Simulation summary

Q: What does r²SCAN+rVV10 give for Ba₄BiAs₂ (I4̄2d)?
A: The reflectance (450 nm) is 31 %, the reflectance (550 nm) is 34 %, the reflectance (633 nm) is 31 % and the reflectance (650 nm) is 29 %.

Q: What does DFT (r2SCAN) give for YZrCu (Cmcm)?
A: The reflectance (450 nm) is 53 %, the reflectance (550 nm) is 55 %, the reflectance (633 nm) is 55 % and the reflectance (650 nm) is 55 %.

Q: What does DFT (r2SCAN) give for InSnF₆ (Fm3̄m)?
A: The reflectance (450 nm) is 7 %, the reflectance (550 nm) is 15 %, the reflectance (633 nm) is 14 % and the reflectance (650 nm) is 14 %.

Q: What does DFT (r2SCAN) give for K2Tl(CO3)2 (C2/m)?
A: The reflectance (450 nm) is 11 %, the reflectance (550 nm) is 8 %, the reflectance (633 nm) is 28 % and the reflectance (650 nm) is 29 %.

Task: estimate the DFT (r2SCAN) result for Zr₅MoRh₄ (P4/mmm).
Answer: reflectance (450 nm) 46 %, reflectance (550 nm) 49 %, reflectance (633 nm) 56 % and reflectance (650 nm) 57 %

Task: estimate the DFT (r2SCAN) result for BaMgPd (P4/nmm).
Answer: reflectance (450 nm) 54 %, reflectance (550 nm) 50 %, reflectance (633 nm) 56 % and reflectance (650 nm) 59 %

Q: What does DFT (r2SCAN) give for ordered Mg₂.₅Zn₀.₅In₂ (P4/mmm)?
A: The reflectance (450 nm) is 81 %, the reflectance (550 nm) is 86 %, the reflectance (633 nm) is 81 % and the reflectance (650 nm) is 80 %.

Task: estimate the DFT (r2SCAN) result for Ru₃Ir₅ (Pmm2).
Answer: reflectance (450 nm) 71 %, reflectance (550 nm) 67 %, reflectance (633 nm) 65 % and reflectance (650 nm) 65 %

Q: What does DFT (r2SCAN) give for V₄NiGa (Cmmm)?
A: The reflectance (450 nm) is 53 %, the reflectance (550 nm) is 52 %, the reflectance (633 nm) is 57 % and the reflectance (650 nm) is 58 %.

Task: estimate the DFT (r2SCAN) result for Mg4Ru2GeSi (P-6m2).
Answer: reflectance (450 nm) 43 %, reflectance (550 nm) 48 %, reflectance (633 nm) 52 % and reflectance (650 nm) 53 %

Q: What does DFT (r2SCAN) give for Y3Ge2Se (Immm)?
A: The reflectance (450 nm) is 31 %, the reflectance (550 nm) is 32 %, the reflectance (633 nm) is 36 % and the reflectance (650 nm) is 37 %.

Task: estimate the DFT (r2SCAN) result for CaCuZn₃ (Cmcm).
Answer: reflectance (450 nm) 64 %, reflectance (550 nm) 62 %, reflectance (633 nm) 67 % and reflectance (650 nm) 68 %

Q: What does DFT (r2SCAN) give for Nb₆VSn (Cmmm)?
A: The reflectance (450 nm) is 54 %, the reflectance (550 nm) is 57 %, the reflectance (633 nm) is 61 % and the reflectance (650 nm) is 61 %.

Task: estimate the DFT (r2SCAN) result for SrLa2Ga6 (P6/mmm).
Answer: reflectance (450 nm) 45 %, reflectance (550 nm) 40 %, reflectance (633 nm) 42 % and reflectance (650 nm) 43 %

Q: What does DFT (r2SCAN) give for Y₂Ru₂Sn₂C (C2/m)?
A: The reflectance (450 nm) is 42 %, the reflectance (550 nm) is 42 %, the reflectance (633 nm) is 47 % and the reflectance (650 nm) is 48 %.

Task: estimate the DFT (r2SCAN) result for MoCr2Ga (P42/mmc).
Answer: reflectance (450 nm) 52 %, reflectance (550 nm) 54 %, reflectance (633 nm) 53 % and reflectance (650 nm) 53 %

Q: What does DFT (r2SCAN) give for Au₃GaBi₂ (Imm2)?
A: The reflectance (450 nm) is 72 %, the reflectance (550 nm) is 72 %, the reflectance (633 nm) is 75 % and the reflectance (650 nm) is 75 %.

Task: estimate the DFT (r2SCAN) result for ScRhCuZn (I4̄m2).
Answer: reflectance (450 nm) 48 %, reflectance (550 nm) 50 %, reflectance (633 nm) 49 % and reflectance (650 nm) 50 %

Task: estimate the DFT (r2SCAN) result for NbCuAl (I4mm).
Answer: reflectance (450 nm) 52 %, reflectance (550 nm) 47 %, reflectance (633 nm) 52 % and reflectance (650 nm) 53 %

Q: What does DFT (r2SCAN) give for CaAg₄In₂Ga (R3̄m)?
A: The reflectance (450 nm) is 74 %, the reflectance (550 nm) is 70 %, the reflectance (633 nm) is 70 % and the reflectance (650 nm) is 71 %.

Task: estimate the DFT (r2SCAN) result for Ag₆InBi (Pmm2).
Answer: reflectance (450 nm) 61 %, reflectance (550 nm) 68 %, reflectance (633 nm) 72 % and reflectance (650 nm) 72 %

Task: estimate the DFT (r2SCAN) result for Ni₂PdZn₄ (I4/mmm).
Answer: reflectance (450 nm) 47 %, reflectance (550 nm) 58 %, reflectance (633 nm) 66 % and reflectance (650 nm) 66 %

Task: estimate the DFT (r2SCAN) result for TaW₄Si₁₀ (I4/mmm).
Answer: reflectance (450 nm) 52 %, reflectance (550 nm) 46 %, reflectance (633 nm) 44 % and reflectance (650 nm) 43 %

Task: estimate the DFT (r2SCAN) result for MgZrIr (Pnma).
Answer: reflectance (450 nm) 47 %, reflectance (550 nm) 51 %, reflectance (633 nm) 49 % and reflectance (650 nm) 50 %